Computed values

Crystal  Space group  System  Theory  Remark  Result  observed
V$_2$O$_3$(SeO$_4$)$_2$  C2/c, monoclinic  vanadium-site Mo  hybrid DFT (HSE06)  -  ε(+/0) − E$_v$ 2.46 eV; E$_c$ − ε(+/0) 1.27 eV  -
bixbyite In2O3  Ia-3  C on O's site next to Ga on In's site  hybrid DFT (HSE06)  shallow levels aren't counted  most negative stable charge state 2 e  -
CeAuGe(10$\bar{1}$0) slab  P6$_3$mc, hexagonal  half a plane of Ce termination above AuGe  DFT (r2SCAN)  -  surface energy γ 1.36 J/m²  -
Ba$_2$TaO$_5$(101) slab  Pnma, orthorhombic  2 O termination above Ba  DFT (r2SCAN)  -  calculated surface band gap 0.42 eV  -
LaNiIn$_4$  Cmcm, orthorhombic  neutral Ni vacancy, Ni-rich conditions  DFT (r2SCAN)  -  defect formation energy without geometry optimisation 0.87 eV; change in net magnetic moment 0.0 μ_B  -
AgZnAlF$_6$  P$\bar{3}$1c, trigonal  Ag-site Sr, growth conditions most conducive to defect formation  r2SCAN with HSE06 band edges  further charges may be stable  formation energy at the VBM for charge state +1 -1.24 eV  -
tetragonal LaNbO$_4$(001) slab  -  2 O termination above LaNb, from the bulk band edges  DFT (r2SCAN)  -  ionization potential 7.34 eV  -
LiCaSi$_2$(100) slab  Pnma, orthorhombic  half a plane of Li termination above Ca  DFT (r2SCAN)  -  average surface stress (f$_{xx}$ + f$_{yy}$)/2 (positive in tension) 0.0 N/m  -
GeVO$_4$(100) slab  I4$_1$md, tetragonal  O termination above GeVO$_2$  r2SCAN+U  -  surface energy γ 0.89 J/m²  -
C$_2$H$_2$AgClN$_2$S$_2$(001) slab  P2$_1$2$_1$2$_1$, orthorhombic  S termination above Ag, from the bulk band edges  hybrid DFT (HSE06)  -  electron affinity (EA) 3.02 eV  -
Ge$_3$Si$_{13}$(12$\bar{1}$) slab  P1, triclinic  Ge$_2$Si$_6$ termination above GeSi$_7$ and, on the other side, GeSi$_7$ termination above Ge$_2$Si$_6$  DFT (r2SCAN)  -  average surface formation energy 1.58 J/m²; mean tensile surface stress averaged over in-plane directions 0.4 N/m  -
ullmannite (NiSbS)  -  -  DFT (r2SCAN)  -  nearest-neighbour bond length d(Ni–S) 2.38 Å; nearest-neighbour bond length d(Sb–S) 2.53 Å  -
K$_2$LiInAs$_2$  Cmce, orthorhombic  K-site Ba, Wyckoff position 8f (0, 0.17, 0.73), at the chemical potential limit most favorable to the defect  r2SCAN+rVV10 with HSE06 band edges  -  defect formation enthalpy with the Fermi energy at midgap 0.17 eV  -
cubic ReO$_3$  -  -  DFT (r2SCAN)  -  E$_{form}$ -1.76 eV/atom  formation enthalpy -593.27 kJ/mol (298 K)
YMg2Cu9  P63/mmc  dilute P solute  DFT (r2SCAN)  it replaces Cu  dissolution energy at saturation 1.31 eV; volume change ΔV 0.2 Å³ per solute atom  -
T2-MgAl$_2$C$_2$  -  Al interstitial, growth conditions most conducive to defect formation  r2SCAN with HSE06 band edges  further charges may be stable  formation energy at the VBM for charge state +3 1.78 eV; formation energy at the VBM for charge state +2 3.06 eV; formation energy at the VBM for charge state +1 5.03 eV; formation energy at the VBM for charge state 0 7.51 eV  -